Q: What does transition-state theory on rev-vdW-DF2//r2SCAN+rVV10 give for the reaction HfCl4 → HfCl3* + Cl* at a full inhibitor layer of butanoic acid (bound by nPrCOOH → C4H7O2* + ½ H2; 6.3 per nm²), less one molecule per cell, on bare ruthenium(0001) (in-plane cell area 1.57 nm², pressure of the gas 10 Pa) (remark: not checked against measurements; from a constrained structure, not a true saddle; includes a rearrangement of the surface; the inhibitors move aside, over an unknown barrier; the top may be a constrained point on the way into the layer; with estimated vibrations)?
A: The log10 of the reverse rate constant in s⁻¹ (250 °C) is -9.2.

Q: What does transition-state theory on optB88-vdW//r2SCAN+rVV10 give for the reaction MoO2Cl2 → MoO2Cl2* (between the inhibitors) at a full inhibitor layer of pivalic acid (bound by tBuCOOH → C5H9O2* + ½ H2; 3.9 per nm²), less one molecule per cell, on bare TiN(100) (1.78 nm² cell, gas at 10 Pa) (remark: not checked against measurements; from a constrained structure, not a true saddle; the top may be a constrained point on the way into the layer; with estimated vibrations)?
A: The log10 of the reverse rate constant in s⁻¹ (400 °C) is -4.3 and the log10 of the reaction probability per collision (400 °C) is -4.0.

Q: What does transition-state theory on rev-vdW-DF2//r2SCAN+rVV10 give for the reaction H2 → H* + H* on bare tungsten(110) (in-plane cell area 1.13 nm², pressure of the gas 10 Pa) (remark: r2SCAN+rVV10 missed its lab check on barriers)?
A: The log10 of the reverse rate constant in s⁻¹ (250 °C) is 3.9 and the log10 of the reaction probability per collision (250 °C) is 0.0.